First-principles data

When Al2Ta8SiGe (P422) is calculated with HSE06, the formation energy is -0.42 eV per atom.
When HfGe3O8 (Cmmm) is calculated with PBEsol, the formation energy is -2.15 eV per atom.
We ran LDA on AuAgSr2O4 (C2/m) and found that its formation energy is -1.75 eV per atom.
When Cd6Te5Se (P31m) is calculated with HSE06, the formation energy is -0.62 eV per atom.
We ran PET-OMat-S (machine-learned potential) on CuSn (P6/mmm) and found that its formation energy is 0.04 eV per atom.
We ran LDA on MgZnInSn (P3m1) and found that its formation energy is 0.03 eV per atom.
When InSrBaAsO6 (F-43m) is calculated with HSE06, the formation energy is -2.14 eV per atom.
When MgScGaS4 (Imma) is calculated with LDA (remark: doubtful: it includes the strain energy of another functional's geometry), the formation energy is -1.44 eV per atom.
We ran HSE06 on Ti2FeB6 (R-3m) and found that its formation energy is -0.73 eV per atom.
When Na2PtF6 (Fm-3m) is calculated with vdW-DF2, the formation energy is -2.26 eV per atom.
When IrPt3Si2 (Cm) is calculated with vdW-DF-cx, the formation energy is -0.63 eV per atom.
We ran PET-OMat-S (machine-learned potential) on Sn2CaTe3 (Immm) and found that its formation energy is -0.73 eV per atom.
We ran r2SCAN on ScY5N4 (C2/m) and found that its formation energy is -1.55 eV per atom.
We ran SOGGA on CuAlBr4 (cuprous aluminum tetrabromide) (I-4) and found that its formation energy is -0.93 eV per atom.
We ran PBEsol on BiZrY (I4/mmm) and found that its formation energy is -0.65 eV per atom.
When CoMoEuP2 (I-4m2) is calculated with PBEsol, the formation energy is -0.86 eV per atom.
When antifluorite lithium sulphide (Fm-3m) is calculated with PBEsol, the formation energy is -1.37 eV per atom. In experiments on it, the formation enthalpy is -446 kJ/mol (298 K).
When Mg2Nb2S7 (C2/m) is calculated with MS1, the formation energy is -0.97 eV per atom.
When Al3Ga5P8 (P3m1) is calculated with r2SCAN, the formation energy is -0.60 eV per atom.
When Mo2Hf2C3N (Pmmm) is calculated with LDA, the formation energy is -0.69 eV per atom.
When Zn4Mg3S5Se2 (R3m) is calculated with PBEsol, the formation energy is -0.99 eV per atom.
We ran LDA on NbTaLi2Se6 (R3) (remark: doubtful: it includes the strain energy of another functional's geometry) and found that its formation energy is -0.77 eV per atom.
We ran HSE06 on ZnZr2 (I4/mmm) (remark: doubtful: it includes the strain energy of another functional's geometry) and found that its formation energy is -0.20 eV per atom.
We ran rMS-RPBEl on In4BSb5 (R3m) (remark: doubtful: it includes the strain energy of another functional's geometry) and found that its formation energy is 0.16 eV per atom.
When BaHN (I4mm) is calculated with PBEsol+D3(BJ) (remark: doubtful: it includes the strain energy of another functional's geometry), the formation energy is -0.76 eV per atom. Experiment gives BaHN (Fm-3m) a formation enthalpy of -53.8 kcal/mol (298 K).
We ran r2SCAN on In2ZnTi (P4/mmm) and found that its formation energy is -0.17 eV per atom.
We ran optB88-vdW on KIrS2 (R-3m) and found that its formation energy is -0.92 eV per atom.
We ran HSE06 on InZr2N (R-3m) and found that its formation energy is -1.15 eV per atom.
We ran r2SCAN on VCsOBr3Cl (P1) (remark: doubtful: it includes the strain energy of another functional's geometry) and found that its formation energy is -1.70 eV per atom.
We ran optB86b-vdW on InAlTe2 (I222) (remark: doubtful: it includes the strain energy of another functional's geometry) and found that its formation energy is -0.22 eV per atom.
We ran MACE-MPA-0 (machine-learned potential) on In2CoPd (Fm-3m) and found that its formation energy is -0.15 eV per atom.
When AlCdSiN3 (P21) is calculated with HSE06, the formation energy is -0.91 eV per atom.